We ran HSE06 hybrid DFT on an indium vacancy (V_In) in InGaZnO4 in P2/m (Ga and Zn ordered in rows, charge -2, spin 1/2, on the In site with 6 O at a mean 2.19 Å, about Cs symmetry, nucleus: In with 6 O at 2.09 to 2.26 Å, 2.23 Å from the atom with the most spin, mean of 2 alike) and found that its quadrupolar coupling constant CQ of ¹¹⁵In is 158 MHz, its asymmetry of the EFG tensor is 0.53, its site spin magnetisation (Voronoi-cell integration) is -0.005 electrons, its site-projected net spin of s character (PAW sphere) is -0.003 electrons and its local p-channel spin population (PAW-sphere projection) is -0.005 electrons.

When a vacancy of In in bixbyite In2O3 in Ia-3 (charge -2, spin 1/2, on the In site with 6 O at a mean 2.19 Å, about C1 symmetry, nucleus: In with 6 O at 2.09 to 2.28 Å, 4.91 Å from the atom with the most spin) is calculated with HSE06 hybrid DFT (remark: this charge is never the stable one), the quadrupolar coupling constant CQ of ¹¹⁵In is -139 MHz, the asymmetry of the EFG tensor is 0.86, the site spin magnetisation (Voronoi-cell integration) is 0.000 electrons and the site-projected net spin of s character (PAW sphere) is -0.001 electrons.